Calculated properties

## Ag4In5, film with its surfaces parallel to the (100) planes, thickness: approx. 10 Å
rev-vdW-DF2 results
work function: 4.2 eV

## Nb2MnSi2(1 0 0) slab (P4/mbm, No. 127), slab thickness = 12.6 Å
PBEsol results
remark: not the ground state
work function: 4.2 eV

## Ca2Pt2In(0 1 0) slab (C2/c, No. 15), slab thickness = 5.6 Å
r²SCAN results
work function: 3.3 eV

## Bi4Sb2SeTe8, neutral Se_Sb defect in a sheet, 30-atom supercell
MS1 results
remark: doubtful
work function: 5.0 eV